First-principles data

OH-terminated α-cristobalite SiO₂(101) with 4.9 single Si-OH groups per nm², band of the rock of CH3 bonded to N (mixed with the antisymmetric N-C stretch of CH3 bonded to N; the 3rd highest in wavenumber of 3 such; 6 modes per cell) at the reacting site after the step Ge-O-H* + Hf(NMe2)4 → Ge-O-Hf(NMe2)3* + HNMe2 (earlier: GeCl4 binds at O-H and loses Cl as HCl, then H2O replaces the grafted group's Cl with OH, releasing HCl (three times)), 1.6 nm² per periodic cell by r²SCAN+rVV10 (remark: such values missed their lab check in r2SCAN+rVV10; the product may have lower forms) → lowest harmonic frequency in the band 1070 cm^-1, maximum harmonic wavenumber among the band's modes 1109 cm^-1
substitutional Cl on the Co site at the coincidence-site interface of Si-terminated CoSi₂(111) and N-terminated WC-structured TaN(0001), one impurity atom per 0.86 nm², near-coincidence match of 7:12 surface cells, in-plane rotation 10.9°, misfit accommodated by straining TaN -2.2% and -2.2% by GGA-PBEsol (remark: not checked against measurements; an idealized interface, with no sites tried inside the TaN; a lower structure may exist; the clean interface may be only metastable) → ΔE_seg for the lowest-energy segregation site, bulk CoSi₂ substitutional reference (negative = attractive) -1.43 eV
Si0.5Ge0.5(100)-(2×1), with one Cl on each dimer atom, C atom (in C6H16NSi; bonded to 3 H and C; one of 4 alike) of reacted SiH3(NiPr2) (split into C6H16ClNSi (with Cl from the slab, with no bond to the surface) and H (on Ge)), coverage 0.82 per nm² by r²SCAN ΔSCF on r²SCAN+rVV10 geometries (remark: not checked against measurements; one random arrangement of the alloy; other products may be lower) → C 1s XPS chemical shift referenced to the C atom bonded to C and 3 H in the free SiH₃(NiPr₂) molecule -0.68 eV, initial-state contribution to the C 1s core-level shift relative to C bonded to 3 H and C in gas-phase SiH₃(NiPr₂) 0.42 eV, final-state contribution to the C 1s core-level shift relative to C bonded to 3 H and C in gas-phase SiH₃(NiPr₂) -1.10 eV
diamond (carbon), Cd_C center, charge -1, spin 1/2, about C3v symmetry, nucleus: C with 4 C at 1.54 to 1.57 Å, 4.7 Å from the atom with the most spin, mean of 3 alike by HSE06 → principal ¹³C hyperfine coupling constant of smallest magnitude 4.26 MHz, ¹³C hyperfine principal value A2 (intermediate in magnitude) 4.47 MHz, ¹³C hyperfine tensor eigenvalue with the largest absolute value 5.71 MHz, core-polarization correction to the ¹³C Fermi-contact hyperfine coupling -0.28 MHz